Calculated properties

gaseous MgCp2(OH2), name: aquabis(cyclopentadienyl)magnesium by ωB97M-V//ωB97X-D3(BJ) (remark: more diffuse functions might bind the anion more) => H 1s share of the extra electron's orbital in the rearranged anion 15 %, Mg 3s share of the extra electron's orbital in the rearranged anion 7 %, share of the extra electron's orbital in the rearranged anion that lies outside the free atoms' occupied shells 71 %, root-mean-square radius of the extra electron's orbital in the rearranged anion 4.1 Å